Calculated properties

AgAlO2 (Pna21), +3% strain applied along the [001] axis; r2SCAN; static dielectric constant ε0: 9
Cu2CdHfSe2Te2 (Fmm2); r2SCAN (remark: doubtful); static dielectric constant ε0: 12
Lu2MgO6Sn (R-3), in the MgLa2SnO6 lattice; LDA; static dielectric constant ε0: 15
Tl2In2BrCl5 (P1); r2SCAN; static dielectric constant ε0: 16
tetragonal perovskite HfO3Sr, ε_biax = +2% in the (001) plane; r2SCAN; static dielectric constant ε0: 71 [observed: unstrained HfO3Sr (Pnma): static permittivity = 31 (ceramic, at 1 MHz)]
Al5As4In2P3 (R3m), -3% strain applied along the [0001] axis; r2SCAN; static dielectric constant ε0: 11
GePd2SiTi2 (R3m); r2SCAN; static dielectric constant ε0: 25
chalcopyrite AgAlTe2, ε_biax = -0.8% in the (110) plane; r2SCAN; static dielectric constant ε0: 9
Ba2BiNbO6 (C2/m); PBEsol (remark: doubtful: two programs disagree under PBEsol); static dielectric constant ε0: 142
Br2Cl4Rb2Ti (I4/mmm); PBEsol; static dielectric constant ε0: 9
CsI2Li (P4/nmm), +1.5% strain applied along the [001] axis; PBEsol; static dielectric constant ε0: 8
LiNbO6Sc2 (R3); r2SCAN; static dielectric constant ε0: 20